According to r2SCAN+rVV10, anatase TiO$_2$ co-doped with 1 In on Ti and 1 Cl on O sites per 8 formula units (relaxed to zero stress, lowest-energy configuration sampled, SG P1) (remark: not checked against measurements; functionals give different forms of the anatase cell) has a ⟨In–X⟩ bond length of 2.084 Å, a shortest In bond length of 2.042 Å, a CN_eff(In) of 4.3, a maximum In displacement from the ideal position of 0.64 Å, a ⟨Ti–X⟩ bond length of 1.906 Å and a shortest Ti bond length of 1.799 Å.